Co at the Σ7 (21-30) symmetric tilt boundary about [0001] in hcp Ru, substitutional at Ru site, 3.28 solute atoms/nm²; r2SCAN + Landauer transport (remark: this method missed its lab check on pure metals' clean boundaries; what a magnetic solute adds depends strongly on the functional; the functionals differ on the solute's moment; may not be converged); spin-up specific resistance 1.16 fΩ m²; spin-down specific resistance 1.30 fΩ m²
Mn solutes at the symmetric Σ11 (113)[1-10] tilt boundary in fcc Cu, substitutional at Cu site, 4.72 solute atoms/nm²; PBEsol + Landauer transport (remark: the same calculation in r2SCAN missed its lab check on pure metals' clean boundaries; what a magnetic solute adds depends strongly on the functional; may not be converged); spin-up specific resistance 0.181 fΩ m²; spin-down specific resistance 1.04 fΩ m²